Relaxed structures from a DFT study of an As vacancy near the interface of Al2O3 on In0.5Ga0.5As(110)

They can include metastable forms and reference structures, such as a clean host or a free molecule. Learned potentials proposed many of the starting structures, and made any amorphous part.

A periodic cell (Al60As53Ga30H4In24O90, charge -1), relaxed in r2SCAN:
261
Lattice="11.849 0 0 0 12.4576 0 0.4713 -0.3127 30.4117" pbc="T T T"
As 1.679 4.159 0.156
As 1.652 8.265 0.199
As 7.374 8.276 0.204
As 1.662 0.014 0.306
As 7.814 4.153 0.431
Ga 3.122 6.226 0.507
Ga 9.077 1.913 0.663
Ga 8.908 6.46 0.671
Ga 8.96 10.037 0.735
Ga 2.756 10.332 0.833
As 7.738 12.292 0.806
Ga 2.795 2.131 0.87
H 8.551 12.301 2.085
In 0.256 4.165 2.375
In 6.141 4.207 2.528
In 0.303 8.251 2.459
In 6.085 8.25 2.505
In 0.204 12.4 2.501
As 10.51 2.067 2.634
As 4.48 2.159 2.638
As 4.455 6.207 2.61
As 10.459 6.232 2.568
As 4.428 10.299 2.625
As 10.477 10.28 2.64
In 5.871 -0.017 2.725
As 1.754 -0.004 4.638
As 1.716 4.173 4.604
As 7.698 4.162 4.644
As 7.668 8.293 4.619
As 7.642 -0.003 4.686
Ga 3.092 2.112 4.718
Ga 9.042 2.075 4.677
Ga 3.152 6.21 4.699
Ga 9.075 6.238 4.665
As 1.758 8.269 4.655
Ga 3.093 10.357 4.717
Ga 9.035 10.364 4.668
In 0.154 0.023 6.722
In 0.161 4.169 6.727
In 0.146 8.307 6.737
In 6.093 8.298 6.739
As 4.497 10.38 6.739
As 10.404 10.397 6.714
In 6.073 0.022 6.796
As 4.482 2.107 6.768
As 10.393 2.093 6.758
In 6.107 4.168 6.755
As 4.49 6.227 6.768
As 10.395 6.234 6.76
As 1.784 0.033 8.773
As 1.75 4.2 8.829
Ga 3.133 6.285 8.845
As 1.73 8.33 8.83
As 7.683 8.321 8.828
Ga 3.127 10.385 8.801
Ga 9.035 10.405 8.781
As 7.67 0.023 8.855
Ga 3.116 2.126 8.852
Ga 9.031 2.106 8.861
As 7.652 4.178 8.874
Ga 9.044 6.244 8.864
As 10.44 10.435 10.787
In 6.058 0.02 10.941
In 0.201 0.051 10.853
As 4.464 2.1 10.943
As 10.387 2.104 10.927
In 11.989 4.173 10.925
As 4.476 6.341 10.929
As 10.398 6.264 10.944
As 4.487 10.378 10.852
In 6.029 4.212 10.975
In 0.175 8.344 10.971
In 6.186 8.381 10.999
Ga 3.017 6.322 12.948
Ga 3.08 10.34 12.887
As 1.736 -0.046 12.975
As 7.64 0.116 13.018
Ga 8.986 2.183 13.024
As 1.791 4.158 12.97
Ga 9.03 6.319 13.05
Ga 9.301 10.712 12.968
Ga 3.106 2.033 13.052
As 7.609 4.257 13.075
As 7.84 8.508 13.098
As 1.55 8.383 13.191
In 11.419 11.968 14.497
As 10.522 1.979 14.946
As 4.563 10.413 14.861
In 12.037 4.104 15.027
As 4.382 6.221 14.989
As 10.471 6.224 15.075
In 6.045 8.265 15.064
As 4.44 1.966 15.187
In 5.952 4.09 15.168
In 6.272 -0.047 15.29
In 11.445 8.734 15.349
Ga 2.575 6.518 16.652
Ga 9.268 9.9 16.678
Ga 3.006 10.472 16.729
As 1.368 -0.101 16.827
Ga 2.669 1.983 16.962
As 7.904 3.66 16.989
Ga 8.972 5.87 16.993
As 7.571 7.907 17.188
As 1.452 8.591 17.192
As 8.052 12.107 17.221
Ga 9.638 1.63 17.252
As 1.48 4.284 17.315
H 4.018 10.693 17.945
O 3.524 6.617 18.313
O 10.385 9.861 18.33
O 10.818 2.728 18.422
H 7.232 3.809 18.351
O 3.335 1.396 18.831
O 9.932 5.448 18.848
Al 11.308 4.351 19.037
O 10.422 0.415 19.052
O 4.924 4.019 19.085
Al 2.05 0.077 19.205
Al 10.963 11.276 19.184
Al 3.722 5.231 19.351
O 5.124 8.985 19.529
Al 3.827 7.801 19.572
Al 7.021 8.372 19.579
Al 9.713 9.036 19.742
O 8.021 9.801 19.679
O 0.764 11.136 19.735
Al 11.153 1.756 19.944
Al 3.978 2.619 19.929
O 8.75 7.595 19.902
O 6.252 11.55 19.999
O 1.082 1.301 20.246
O 2.741 4.017 20.219
Al 8.973 5.955 20.241
Al 4.835 10.586 20.25
O 3.173 11.242 20.228
O 5.901 2.241 20.334
Al 6.197 3.964 20.328
O 0.705 5.67 20.434
O 2.29 8.318 20.399
O 7.31 5.328 20.518
O 4.483 6.43 20.494
Al 1.87 10.066 20.527
Al 6.301 0.637 20.733
O 10.935 3.548 20.712
O 11.256 8.475 20.707
Al 8.086 11.155 20.715
O 10.041 10.692 20.761
Al 0.781 7.353 20.917
O 8.032 0.486 21.078
O 6.647 7.891 21.355
Al 1.637 4.558 21.483
O 3.537 2.077 21.637
Al 5.906 6.257 21.568
O 10.657 1.144 21.683
Al 1.845 1.721 21.763
O 5.412 4.424 21.883
O 9.806 5.871 21.864
Al 11.155 9.908 21.969
O 4.967 10.162 22.049
O 5.258 0.38 22.07
O 1.163 9.935 22.149
Al 8.996 1.357 22.213
Al 10.211 4.145 22.221
O 7.733 10.443 22.359
O 1.129 3.133 22.513
Al 6.427 9.211 22.495
O 8.739 3.092 22.594
O 2.595 5.383 22.716
O 0.55 7.043 22.73
O 1.406 0.449 22.951
Al 11.46 0.376 23.049
Al 4.807 1.937 22.969
Al 10.604 7.114 22.979
O 5.179 6.531 23.148
O 10.396 8.842 23.187
Al 4.753 11.562 23.207
Al 4.297 4.973 23.304
O 11.012 11.203 23.295
O 8.91 0.394 23.7
O 11.126 4.337 23.708
Al 1.95 9.621 23.699
O 2.877 8.137 23.811
O 6.437 1.933 23.879
Al 1.944 6.576 23.908
Al 7.94 11.33 23.911
O 4.253 3.37 24.031
O 4.079 0.693 24.138
Al 7.59 3.263 24.091
O 6.115 8.696 24.14
O 3.203 10.845 24.117
O 6.245 11.642 24.181
Al 0.455 2.946 24.29
O 11.168 1.509 24.365
Al 4.514 7.6 24.375
Al 2.338 0.523 24.472
O 6.925 4.718 24.639
O 10.108 6.665 24.607
Al 10.703 9.999 24.592
O 3.582 5.987 24.898
O 0.686 9.644 24.905
O 8.846 10.238 24.945
O 2.048 2.193 24.962
Al 9.486 1.233 25.219
Al 11.219 5.296 25.248
Al 5.998 0.634 25.252
O 8.814 2.882 25.336
O 0.893 6.357 25.39
Al 3.681 2.75 25.569
O 12.075 3.801 25.851
Al 6.54 8.486 25.861
O 2.046 -0.243 26.027
O 7.707 0.447 25.96
O 7.512 6.987 26.049
Al 3.319 10.983 25.952
Al 9.263 7.001 26.141
O 4.81 8.142 26.098
O 5.012 1.772 26.325
Al 6.842 5.282 26.267
O 4.92 11.434 26.3
O 10.761 10.29 26.366
Al 3.771 5.576 26.627
O 2.983 3.953 26.73
O 10.187 5.618 26.755
O 2.515 9.672 26.814
Al 0.648 9.916 26.758
Al 8.968 10.071 26.773
O 10.076 1.38 26.871
O 7.123 9.788 26.902
Al 8.976 3.019 27.14
O 5.364 5.405 27.062
Al 1.172 6.785 27.133
Al 1.31 3.638 27.243
O 9.44 8.34 27.273
O 2.892 6.927 27.426
O 7.726 4.283 27.469
Al 3.735 8.529 27.5
O 12.142 8.246 27.576
Al 7.912 0.316 27.724
Al 5.749 10.704 27.68
Al 1.755 0.291 27.805
O 0.937 1.946 27.813
O 0.732 5.239 27.943
O 0.497 11.427 27.952
O 9.064 11.436 27.971
Al 4.959 1.189 28.074
O 3.389 0.537 28.223
Al 11.077 1.823 28.233
O 6.274 -0.151 28.292
O 8.035 1.967 28.272
O 10.395 3.474 28.303
Al 10.844 5.179 28.345
O 4.738 9.543 28.466
Al 10.655 8.228 28.611
Al 10.718 11.455 28.774
Al 6.95 3.303 28.85
O 5.427 2.551 29.019
O 10.507 6.581 29.344
O 10.7 0.677 29.495
O 10.583 9.788 29.479
H 4.671 5.918 29.777

A periodic cell (Al60As53Ga30H4In24O90, charge -1), relaxed in r2SCAN:
261
Lattice="11.849 0 0 0 12.4576 0 0.4713 -0.3127 30.4117" pbc="T T T"
As 1.633 4.143 0.153
As 1.608 8.25 0.19
As 7.35 8.266 0.172
As 1.625 0 0.305
As 7.802 4.158 0.436
Ga 3.074 6.209 0.498
Ga 9.056 1.913 0.648
Ga 8.89 6.462 0.661
Ga 8.927 10.037 0.707
Ga 2.721 10.315 0.815
As 7.711 12.293 0.787
Ga 2.745 2.116 0.872
H 8.515 12.298 2.071
In 0.206 4.15 2.368
In 0.257 8.24 2.447
In 6.098 4.192 2.508
In 6.045 8.231 2.467
In 0.153 12.382 2.488
As 4.437 2.144 2.63
As 10.466 2.051 2.632
As 4.412 6.19 2.591
As 10.418 6.221 2.57
As 4.388 10.278 2.606
As 10.427 10.264 2.62
In 5.825 12.424 2.691
As 1.706 -0.032 4.618
As 1.664 4.149 4.59
As 7.638 4.136 4.634
As 1.709 8.245 4.638
As 7.606 8.27 4.594
Ga 8.973 10.341 4.635
As 7.58 -0.027 4.663
Ga 8.981 2.048 4.661
Ga 3.038 2.086 4.705
Ga 3.099 6.184 4.675
Ga 9.011 6.217 4.652
Ga 3.045 10.332 4.694
In 11.943 -0.017 6.693
As 10.335 2.053 6.734
In 6.037 4.131 6.739
In 11.931 4.141 6.694
As 4.423 6.193 6.748
As 10.322 6.205 6.748
In 6.024 8.264 6.71
In 11.93 8.274 6.706
As 4.434 10.35 6.722
As 10.338 10.363 6.675
In 6.007 -0.007 6.771
As 4.407 2.074 6.766
Ga 8.972 10.36 8.737
As 1.697 -0.007 8.762
As 7.601 -0.016 8.831
Ga 3.009 2.102 8.835
Ga 8.97 2.056 8.829
As 1.649 4.173 8.805
Ga 3.053 6.235 8.817
Ga 8.962 6.204 8.85
As 1.657 8.293 8.804
As 7.61 8.281 8.799
Ga 3.045 10.353 8.773
As 7.592 4.12 8.851
In 11.939 -0.022 10.829
As 4.432 10.344 10.804
As 10.294 10.387 10.777
In 5.924 0.03 10.865
As 4.314 2.075 10.941
As 10.302 2.051 10.908
In 11.893 4.127 10.903
As 4.452 6.249 10.865
As 10.31 6.224 10.936
In 11.912 8.319 10.916
In 5.989 4.121 10.961
In 6.1 8.323 10.96
Ga 3.034 10.334 12.823
Ga 3.019 6.208 12.875
Ga 9.068 10.728 12.945
As 7.438 0.146 12.961
Ga 2.915 1.958 13.047
Ga 8.93 2.109 13.027
As 1.677 4.113 12.965
As 1.648 8.274 13.006
As 1.556 12.301 12.995
As 7.568 4.21 13.082
Ga 8.962 6.312 13.055
As 7.72 8.469 13.062
In 11.199 11.496 14.423
As 10.558 1.771 14.87
As 4.445 10.401 14.867
In 11.909 4.063 15.024
As 4.295 6.191 14.988
As 10.502 6.351 15.035
In 5.937 8.261 15.011
In 5.839 4.06 15.12
In 11.889 8.779 15.131
In 6.099 -0.006 15.23
As 4.257 1.961 15.2
Ga 2.553 6.451 16.729
Ga 2.981 10.368 16.812
As 1.354 -0.16 16.896
As 7.861 3.862 16.896
Ga 9.034 6.031 16.964
Ga 9.479 1.841 17.053
Ga 2.591 2.009 17.072
As 7.479 7.982 17.186
As 7.71 0.095 17.349
As 1.356 4.243 17.34
As 1.425 8.494 17.304
Ga 8.537 10.273 17.491
H 4.042 10.622 17.968
O 10.356 9.979 18.211
H 7.305 3.886 18.311
O 3.602 6.585 18.33
O 10.628 2.638 18.422
Al 11.418 11.397 18.485
O 9.919 5.498 18.824
O 3.4 1.43 18.861
Al 11.171 4.25 18.98
O 10.482 0.226 19.083
O 5.036 4.039 19.128
Al 2.159 0.071 19.253
Al 3.843 5.255 19.419
O 8.074 9.951 19.482
Al 3.897 7.824 19.562
Al 7.096 8.451 19.615
O 5.19 9.018 19.561
O 0.827 11.071 19.684
Al 9.919 9.172 19.759
Al 11.127 1.619 19.906
O 8.86 7.753 19.915
Al 4.067 2.642 19.963
O 6.284 11.535 20.051
O 1.109 1.284 20.231
O 2.836 4.042 20.226
Al 9.037 6.084 20.245
Al 4.872 10.597 20.328
O 3.223 11.274 20.277
O 5.979 2.27 20.419
Al 6.298 3.998 20.387
O 2.397 8.355 20.429
O 7.383 5.412 20.52
O 0.834 5.731 20.495
O 4.577 6.482 20.511
Al 1.915 10.079 20.56
O 10.932 3.558 20.666
O 11.407 8.535 20.684
Al 6.362 0.632 20.752
Al 8.228 11.153 20.773
O 9.948 10.558 20.938
Al 0.891 7.391 20.958
O 8.09 0.489 21.096
O 6.736 7.957 21.374
Al 1.727 4.594 21.492
O 3.572 2.088 21.644
Al 5.985 6.314 21.593
O 10.684 1.162 21.684
Al 1.868 1.746 21.745
O 5.51 4.485 21.919
O 9.878 5.927 21.853
Al 11.207 9.936 21.999
O 5.298 0.385 22.086
O 4.97 10.161 22.111
Al 9.031 1.388 22.227
Al 10.261 4.179 22.189
O 1.224 9.973 22.184
O 7.719 10.463 22.382
O 1.167 3.168 22.489
O 8.774 3.131 22.591
Al 6.443 9.236 22.55
O 2.678 5.402 22.746
O 0.625 7.089 22.77
O 1.44 0.483 22.947
Al 11.496 0.397 23.048
Al 4.845 1.945 22.972
Al 10.681 7.132 23.009
O 5.237 6.592 23.162
O 10.479 8.851 23.225
Al 4.782 11.588 23.245
Al 4.384 5.01 23.345
O 11.074 11.229 23.339
O 8.943 0.416 23.709
O 11.168 4.366 23.692
Al 1.992 9.64 23.734
O 6.481 1.958 23.879
Al 2.006 6.592 23.931
O 2.929 8.162 23.86
Al 7.971 11.351 23.929
O 4.302 3.388 24.029
O 4.113 0.72 24.148
Al 7.626 3.297 24.092
O 6.155 8.724 24.192
O 3.224 10.885 24.151
O 6.277 11.671 24.215
Al 0.495 2.972 24.273
O 11.198 1.543 24.352
Al 4.563 7.629 24.417
Al 2.369 0.535 24.474
O 10.143 6.668 24.618
Al 10.749 10.018 24.616
O 6.923 4.734 24.652
O 2.082 2.214 24.95
O 3.661 6.004 24.926
O 0.732 9.662 24.941
O 8.883 10.261 24.96
Al 9.528 1.265 25.219
Al 6.055 0.683 25.255
O 8.849 2.914 25.336
Al 11.258 5.306 25.251
O 0.943 6.361 25.403
Al 3.713 2.764 25.561
O 12.107 3.81 25.844
Al 6.581 8.499 25.909
O 2.076 -0.209 26.045
O 7.746 0.483 25.971
Al 3.339 11.008 25.987
O 7.547 6.994 26.066
O 4.853 8.154 26.145
Al 9.3 7.007 26.152
O 5.042 1.786 26.33
Al 6.87 5.297 26.286
O 4.943 11.426 26.334
O 10.793 10.296 26.391
O 3.016 3.965 26.73
Al 3.814 5.587 26.659
O 10.228 5.626 26.763
Al 0.68 9.925 26.784
Al 9.002 10.084 26.787
O 10.117 1.412 26.871
O 2.546 9.693 26.852
O 7.161 9.804 26.939
Al 9.013 3.036 27.145
O 5.405 5.411 27.108
Al 1.209 6.795 27.144
Al 1.341 3.648 27.237
O 9.47 8.347 27.281
O 2.926 6.942 27.443
O 7.765 4.298 27.472
Al 3.768 8.547 27.534
O 12.171 8.251 27.588
Al 7.939 0.334 27.732
Al 5.776 10.714 27.712
Al 1.781 0.308 27.822
O 0.965 1.962 27.819
O 0.766 5.246 27.948
O 0.523 11.442 27.964
O 9.094 11.46 27.973
Al 4.984 1.2 28.079
O 3.415 0.549 28.249
Al 11.107 1.841 28.246
O 6.304 -0.134 28.305
O 8.067 1.985 28.276
O 10.423 3.489 28.321
Al 10.881 5.19 28.355
O 4.769 9.553 28.512
Al 10.683 8.234 28.62
Al 6.971 3.32 28.842
Al 10.743 11.468 28.779
O 5.45 2.57 29.011
O 10.524 6.587 29.354
O 10.711 0.692 29.501
O 10.591 9.798 29.48
H 4.618 5.903 29.764

A periodic cell (Al60As53Ga30H4In24O90, net moment 1 μB), relaxed in r2SCAN:
261
Lattice="11.849 0 0 0 12.4576 0 0.4713 -0.3127 30.4117" pbc="T T T"
As 1.669 4.133 0.152
As 1.641 8.238 0.197
As 7.367 8.268 0.196
As 1.645 12.442 0.312
As 7.817 4.147 0.433
Ga 3.109 6.198 0.501
Ga 9.076 1.907 0.654
Ga 8.903 6.457 0.669
Ga 8.949 10.033 0.736
Ga 2.745 10.305 0.827
As 7.736 12.284 0.809
Ga 2.778 2.101 0.869
H 8.548 12.297 2.088
In 0.242 4.136 2.366
In 6.132 4.173 2.515
In 0.291 8.223 2.452
In 6.074 8.219 2.489
In 0.189 12.368 2.504
As 10.5 2.038 2.636
As 4.471 2.124 2.634
As 4.448 6.173 2.601
As 10.451 6.204 2.566
As 10.465 10.249 2.649
As 4.417 10.265 2.621
In 5.859 12.404 2.713
As 1.71 4.126 4.593
As 7.683 4.115 4.638
As 1.753 8.226 4.644
As 7.657 8.246 4.606
As 1.744 12.408 4.64
As 7.628 -0.049 4.683
Ga 9.026 2.029 4.666
Ga 3.083 2.063 4.709
Ga 3.142 6.163 4.683
Ga 9.062 6.191 4.652
Ga 3.085 10.315 4.707
Ga 9.017 10.32 4.669
In 0.147 -0.031 6.72
As 10.382 2.032 6.747
In 0.147 4.104 6.701
In 6.09 4.106 6.74
As 10.392 6.175 6.744
In 0.138 8.249 6.712
In 6.078 8.242 6.71
As 4.483 10.326 6.737
As 10.399 10.341 6.721
In 6.062 -0.039 6.788
As 4.468 2.042 6.769
As 4.478 6.169 6.757
As 1.744 -0.042 8.802
Ga 9.027 2.042 8.839
As 1.731 4.11 8.808
Ga 3.103 6.191 8.813
Ga 9.041 6.175 8.834
As 1.725 8.26 8.806
As 7.677 8.25 8.8
Ga 3.105 10.329 8.787
Ga 9.021 10.339 8.774
As 7.668 -0.04 8.854
Ga 3.107 2.041 8.851
As 7.654 4.112 8.851
As 4.488 10.319 10.825
As 10.432 10.34 10.823
In 0.173 -0.003 10.904
In 6.061 -0.045 10.934
As 4.473 2.037 10.945
As 10.379 2.041 10.918
In 11.997 4.101 10.912
As 4.439 6.199 10.899
As 10.394 6.182 10.918
In 0.186 8.238 10.943
In 6.076 8.245 10.879
In 6.065 4.123 10.961
Ga 8.8 10.356 12.621
Ga 3.029 6.247 12.943
Ga 3.108 10.304 12.86
As 1.777 -0.077 12.965
Ga 9.047 2.053 13.032
As 1.772 4.107 12.976
Ga 9.064 6.173 13.028
As 7.65 8.237 13.028
As 7.641 -0.005 13.064
Ga 3.122 2.01 13.051
As 7.637 4.124 13.078
As 1.609 8.33 13.123
In 11.742 11.944 14.799
As 4.542 10.385 14.872
As 10.568 1.894 14.974
In 12.01 4.115 15.037
As 4.361 6.17 15.007
As 10.497 6.329 15.047
In 5.974 8.226 15.105
In 11.551 8.915 15.134
As 4.461 1.975 15.183
In 5.991 4.079 15.18
In 6.222 -0.067 15.337
Ga 2.54 6.506 16.657
Ga 9.109 10.014 16.743
Ga 3.001 10.385 16.757
As 1.521 -0.069 16.901
Ga 2.75 2.036 17.002
As 7.956 3.718 16.983
Ga 9.022 5.93 16.99
As 1.349 8.567 17.146
As 7.556 7.927 17.191
Ga 9.671 1.672 17.295
As 1.479 4.285 17.311
As 7.987 12.218 17.281
H 4.005 10.526 17.976
H 7.285 3.874 18.341
O 3.498 6.66 18.317
O 10.364 9.928 18.287
O 10.839 2.792 18.446
O 9.959 5.506 18.85
O 3.374 1.442 18.87
O 10.46 0.469 19.007
O 4.951 4.062 19.094
Al 11.338 4.416 19.083
Al 10.974 11.319 19.176
Al 2.087 0.123 19.261
Al 3.749 5.276 19.355
O 5.146 9.016 19.549
Al 3.841 7.84 19.573
Al 7.029 8.41 19.598
Al 9.726 9.08 19.719
O 8.03 9.843 19.666
O 0.774 11.174 19.733
O 8.761 7.638 19.885
Al 11.169 1.804 19.956
Al 4.003 2.672 19.962
O 6.255 11.581 20.011
O 2.758 4.069 20.218
Al 8.987 6.001 20.242
O 3.185 11.274 20.238
O 1.099 1.344 20.265
Al 6.219 4.004 20.345
Al 4.847 10.613 20.28
O 5.918 2.283 20.355
O 0.696 5.692 20.411
O 2.289 8.356 20.369
O 7.33 5.369 20.518
O 4.511 6.475 20.484
Al 1.873 10.1 20.531
Al 6.303 0.671 20.745
O 10.939 3.587 20.735
O 11.271 8.525 20.673
O 10.052 10.734 20.74
Al 8.087 11.186 20.723
Al 0.778 7.384 20.898
O 8.037 0.518 21.078
O 6.673 7.926 21.369
Al 1.646 4.597 21.485
Al 5.92 6.297 21.578
O 10.658 1.167 21.672
O 3.545 2.13 21.657
Al 1.856 1.767 21.787
O 5.425 4.47 21.888
O 9.812 5.912 21.867
Al 11.161 9.943 21.96
O 5.247 0.407 22.071
O 1.17 9.963 22.148
O 4.973 10.186 22.065
Al 9 1.389 22.216
Al 10.203 4.183 22.237
O 7.743 10.475 22.363
O 1.134 3.18 22.52
Al 6.44 9.242 22.515
O 8.737 3.122 22.6
O 2.607 5.426 22.708
O 0.555 7.068 22.71
Al 11.462 0.407 23.048
O 1.41 0.484 22.956
Al 4.812 1.964 22.988
Al 10.611 7.142 22.99
O 5.181 6.572 23.15
O 10.402 8.871 23.17
Al 4.751 11.591 23.217
Al 4.307 5.009 23.315
O 11.016 11.231 23.287
O 8.918 0.423 23.7
O 11.124 4.373 23.719
Al 1.953 9.651 23.703
O 2.879 8.168 23.811
O 6.438 1.954 23.888
Al 1.949 6.607 23.908
Al 7.944 11.363 23.922
O 4.261 3.404 24.039
O 4.08 0.72 24.147
Al 7.587 3.287 24.101
O 3.205 10.874 24.123
O 6.123 8.725 24.152
O 6.246 11.667 24.18
Al 0.457 2.981 24.299
O 11.169 1.544 24.36
Al 4.517 7.635 24.382
Al 2.338 0.555 24.482
O 6.922 4.745 24.643
O 10.116 6.705 24.617
Al 10.703 10.025 24.586
O 3.586 6.017 24.899
O 0.685 9.669 24.902
O 8.848 10.258 24.943
O 2.052 2.227 24.963
Al 9.49 1.261 25.222
Al 5.992 0.647 25.269
O 8.813 2.906 25.341
Al 11.223 5.328 25.259
O 0.897 6.388 25.389
Al 3.685 2.783 25.578
O 12.078 3.831 25.859
Al 6.544 8.51 25.874
O 2.048 -0.214 26.033
O 7.71 0.459 25.96
Al 3.322 11.014 25.959
O 7.515 7.012 26.057
O 4.811 8.174 26.104
Al 9.266 7.03 26.151
O 5.009 1.797 26.334
Al 6.845 5.308 26.274
O 4.926 11.469 26.301
O 10.762 10.318 26.36
Al 3.773 5.606 26.631
O 2.984 3.983 26.736
O 10.188 5.645 26.76
O 2.514 9.702 26.814
Al 0.646 9.943 26.758
Al 8.972 10.097 26.774
O 10.08 1.404 26.873
O 7.126 9.816 26.908
Al 8.977 3.045 27.144
O 5.366 5.436 27.065
Al 1.174 6.814 27.136
Al 1.313 3.664 27.253
O 9.443 8.369 27.282
O 2.893 6.957 27.427
O 7.726 4.306 27.474
Al 3.734 8.558 27.503
O 12.143 8.274 27.579
Al 7.915 0.336 27.725
Al 5.751 10.731 27.685
Al 1.754 0.313 27.81
O 0.938 1.968 27.815
O 0.735 5.267 27.948
O 0.493 11.452 27.955
O 9.069 11.459 27.976
Al 4.956 1.211 28.083
O 3.387 0.554 28.24
Al 11.078 1.847 28.236
O 6.276 -0.126 28.297
O 8.035 1.988 28.269
O 10.397 3.498 28.307
Al 10.848 5.203 28.348
O 4.734 9.574 28.47
Al 10.658 8.249 28.619
Al 10.718 11.475 28.784
Al 6.948 3.321 28.851
O 5.425 2.573 29.025
O 10.508 6.601 29.351
O 10.696 0.702 29.501
O 10.583 9.807 29.492
H 4.659 5.893 29.773
